Computed values

Fe3Co3Si2 (space group R3m)
functional: r2SCAN meta-GGA
reflectivity at 450 nm: 60 %
reflectivity at 550 nm: 59 %
reflectivity at 633 nm: 54 %
reflectivity at 650 nm: 54 %

Hf6CuSb2 (space group P-62m)
functional: r2SCAN meta-GGA
reflectivity at 450 nm: 49 %
reflectivity at 550 nm: 49 %
reflectivity at 633 nm: 50 %
reflectivity at 650 nm: 51 %

antifluorite Be2B (space group Fm-3m, #225)
functional: r2SCAN meta-GGA
reflectivity at 450 nm: 95 %
reflectivity at 550 nm: 96 %
reflectivity at 633 nm: 96 %
reflectivity at 650 nm: 96 %

MoCrSi4 (space group C2/m, #12)
functional: r2SCAN meta-GGA
reflectivity at 450 nm: 51 %
reflectivity at 550 nm: 46 %
reflectivity at 633 nm: 45 %
reflectivity at 650 nm: 45 %

Sc5Se2 (space group C2/c, #15)
functional: r2SCAN meta-GGA
reflectivity at 450 nm: 36 %
reflectivity at 550 nm: 44 %
reflectivity at 633 nm: 47 %
reflectivity at 650 nm: 47 %

ScRh2Ge2 (space group I4/mmm)
functional: r2SCAN meta-GGA
reflectivity at 450 nm: 46 %
reflectivity at 550 nm: 50 %
reflectivity at 633 nm: 53 %
reflectivity at 650 nm: 52 %

Co4Ni3 (space group Immm, #71)
functional: r2SCAN meta-GGA
reflectivity at 450 nm: 65 %
reflectivity at 550 nm: 61 %
reflectivity at 633 nm: 63 %
reflectivity at 650 nm: 65 %

MgPt2Zn2Ga2 (space group R-3m)
functional: r2SCAN meta-GGA
reflectivity at 450 nm: 44 %
reflectivity at 550 nm: 61 %
reflectivity at 633 nm: 78 %
reflectivity at 650 nm: 79 %

La2RuAu (space group P2/m, #10)
functional: r2SCAN meta-GGA
reflectivity at 450 nm: 54 %
reflectivity at 550 nm: 57 %
reflectivity at 633 nm: 59 %
reflectivity at 650 nm: 59 %

Sc3ZnC (space group Imma)
functional: r2SCAN meta-GGA
reflectivity at 450 nm: 49 %
reflectivity at 550 nm: 47 %
reflectivity at 633 nm: 41 %
reflectivity at 650 nm: 41 %

Hf2Ni6Al (space group P-3m1)
functional: r2SCAN meta-GGA
reflectivity at 450 nm: 58 %
reflectivity at 550 nm: 60 %
reflectivity at 633 nm: 61 %
reflectivity at 650 nm: 62 %

BaCuZn4 (space group C2/m, #12)
functional: r2SCAN meta-GGA
reflectivity at 450 nm: 63 %
reflectivity at 550 nm: 65 %
reflectivity at 633 nm: 63 %
reflectivity at 650 nm: 63 %

Ti2Pd3Cu4 (space group C2/m, #12)
functional: r2SCAN meta-GGA
reflectivity at 450 nm: 58 %
reflectivity at 550 nm: 55 %
reflectivity at 633 nm: 55 %
reflectivity at 650 nm: 55 %

Ba3Zn8 (space group Immm, #71)
functional: r2SCAN meta-GGA
reflectivity at 450 nm: 52 %
reflectivity at 550 nm: 68 %
reflectivity at 633 nm: 68 %
reflectivity at 650 nm: 69 %

Mg4TaPd5 (space group P4/mmm)
functional: r2SCAN meta-GGA
reflectivity at 450 nm: 53 %
reflectivity at 550 nm: 66 %
reflectivity at 633 nm: 62 %
reflectivity at 650 nm: 63 %

Y2Ni4RhGe3 (space group P-4m2, #115)
functional: r2SCAN meta-GGA
reflectivity at 450 nm: 48 %
reflectivity at 550 nm: 54 %
reflectivity at 633 nm: 57 %
reflectivity at 650 nm: 57 %

Fe2Pd (space group Fd-3m)
functional: r2SCAN meta-GGA
reflectivity at 450 nm: 57 %
reflectivity at 550 nm: 53 %
reflectivity at 633 nm: 51 %
reflectivity at 650 nm: 52 %

Mg3Pt12Si (space group P4/mmm, #123)
functional: r2SCAN meta-GGA
reflectivity at 450 nm: 63 %
reflectivity at 550 nm: 64 %
reflectivity at 633 nm: 62 %
reflectivity at 650 nm: 61 %

Pd2Ag3Au4 (space group C2/m, #12)
functional: r2SCAN meta-GGA
reflectivity at 450 nm: 53 %
reflectivity at 550 nm: 59 %
reflectivity at 633 nm: 63 %
reflectivity at 650 nm: 64 %

Rh7Sn (space group Fm-3m, #225)
functional: r2SCAN meta-GGA
reflectivity at 450 nm: 67 %
reflectivity at 550 nm: 76 %
reflectivity at 633 nm: 79 %
reflectivity at 650 nm: 79 %

Ni3AuGa2 (space group P4/mmm, #123)
functional: r2SCAN meta-GGA
reflectivity at 450 nm: 44 %
reflectivity at 550 nm: 54 %
reflectivity at 633 nm: 60 %
reflectivity at 650 nm: 61 %

Ca2YSnN (space group P4/mmm, #123)
functional: r2SCAN meta-GGA
reflectivity at 450 nm: 37 %
reflectivity at 550 nm: 37 %
reflectivity at 633 nm: 36 %
reflectivity at 650 nm: 36 %

Mg2Au8Al (space group Immm, #71)
functional: r2SCAN meta-GGA
reflectivity at 450 nm: 68 %
reflectivity at 550 nm: 71 %
reflectivity at 633 nm: 75 %
reflectivity at 650 nm: 76 %

CaPt2Sn (space group P63/mmc, #194)
functional: r2SCAN meta-GGA
reflectivity at 450 nm: 45 %
reflectivity at 550 nm: 53 %
reflectivity at 633 nm: 55 %
reflectivity at 650 nm: 57 %